We ran r2SCAN+rVV10//rev-vdW-DF2 on MoCp(CO)2(NO) adsorbed on Mo(110) precovered with 4.6 H per nm² (1.75 nm² cell) (remark: the same calculation in rev-vdW-DF2 missed its lab check on clean surfaces) and found that its surface binding energy of the adsorbate, E_b (negative if bound) is -6.73 eV.
We ran ωB97M-V//r2SCAN+rVV10 on F2 adsorbed on Si(100)-(2×1), with one Cl on each dimer atom (coverage 0.85 per nm², intact) (remark: not checked against measurements; at best metastable, as a reacted form is lower in r2SCAN+rVV10) and found that its adsorption energy, negative when adsorption is favourable is -0.06 eV.
When EtSH adsorbed on α-cristobalite SiO2(101) with 2.4 OSiMe3 and 2.4 OH per nm² (coverage 0.61 per nm², intact) is calculated with ωB97M-V//r2SCAN+rVV10 (remark: not checked against measurements; one of several forms of this termination), the adsorption energy, negative when adsorption is favourable is -0.55 eV.
When clean GaN(10-10) with adsorbed PH3 (undissociated, 1.01 molecules/nm²) is calculated with HSE06-D3//r2SCAN+rVV10 (remark: not checked against measurements), the adsorption energy, negative when adsorption is favourable is -1.12 eV.
When ZrCl4 adsorbed on aminated monoclinic HfO2(001), with 3.8 bridging NH2 and 3.8 bridging OH per nm² (undissociated, 0.95 molecules/nm²) is calculated with rev-vdW-DF2//r2SCAN+rVV10 (remark: not checked against measurements; the surface is metastable, as it has a lower form), the adsorption energy, negative when adsorption is favourable is -1.95 eV.
When SiH2Cl2 adsorbed on fluorinated α-Al2O3(0001), with 15.3 bridging F per nm² (coverage 0.73 per nm², intact) is calculated with ωB97M-V//r2SCAN+rVV10 (remark: not checked against measurements), the adsorption energy, negative when adsorption is favourable is -0.30 eV.
We ran RPA@PBEsol//r2SCAN+rVV10 on HCl adsorbed on β-Si3N4(0001) with 6.0 Si-H and 6.0 NH per nm² (coverage 0.67 per nm², intact) (remark: not checked against measurements) and found that its adsorption energy, negative when adsorption is favourable is -0.20 eV.
We ran r2SCAN+rVV10//rev-vdW-DF2 on F* on Ru(0001) with 13.8 pre-adsorbed Zn* per nm² (lateral cell area: 1.02 nm²) (remark: the same calculation in rev-vdW-DF2 missed its lab check on clean surfaces; the surface itself rearranges) and found that its surface binding energy of the adsorbate, E_b (negative if bound) is -4.61 eV and its adsorption energy relative to that on the clean surface (positive = destabilized) is -0.39 eV.
We ran r2SCAN+rVV10//rev-vdW-DF2 on SiHI3 adsorbed on the Si-terminated NiSi2(111) surface (remark: the same calculation in rev-vdW-DF2 missed its lab check) and found that its surface binding energy of the adsorbate, E_b (negative if bound) is -0.69 eV and its E_form (ref. HI(g), SiH4(g), H2(g)) is -2.79 eV.
We ran ωB97M-V//r2SCAN+rVV10 on atomic Cl adsorbed on bare monoclinic ZrO2(-111) (coverage 0.75 per nm²) (remark: not checked against measurements) and found that its adsorption energy, negative when adsorption is favourable is -1.48 eV and its ΔE_ads relative to ½ Cl2(g) is -0.22 eV.
When Cr(CO)6 adsorbed on bare W(110) (coverage 0.88 per nm², intact) is calculated with r2SCAN+rVV10 (remark: this method missed its lab check; at best metastable, as a reacted form is lower in r2SCAN+rVV10), the adsorption energy, negative when adsorption is favourable is -5.05 eV.
When Cl* on Ir(111) with 5.8 pre-adsorbed I* per nm² (lateral cell area: 1.03 nm²) is calculated with r2SCAN+rVV10//rev-vdW-DF2 (remark: the same calculation in rev-vdW-DF2 missed its lab check on clean surfaces), the surface binding energy of the adsorbate, E_b (negative if bound) is -3.21 eV and the adsorption energy relative to that on the clean surface (positive = destabilized) is 0.19 eV.